According to PBEsol, Zr2TiCu (space group No. 123) (+1% biaxial strain in the (100) plane) has a density of states N(E) averaged over approximately EF ± 0.2 eV of 0.781 states/eV per atom, an avg. Fermi velocity vF of 2.968 10⁵ m/s, an E_strained − E_unstrained of 2.188 meV per atom and an average of the two in-plane principal stresses (tension taken as positive) of 1.926 GPa.
According to HSE06, BaCo2Sb2 (space group No. 139) (remark: doubtful: it relaxed to a cell whose proportions differ from the given one's by over 8%; without LO-TO splitting) has a top zone-centre optical mode of 198 cm⁻¹.
At the r2SCAN+D3(BJ) level, ZrSn2S6 (space group No. 148) (remark: without LO-TO splitting) shows a top zone-centre optical mode of 335 cm⁻¹.
According to HSE06, Sr3PbO4 (space group No. 221) has a mass density of 6.438 g/cm³, a ⟨dNN⟩ of 2.582 Å, a lattice parameter a of 5.165 Å and an average distance from the Pb site to its 6 nearest neighbors of 2.582 Å.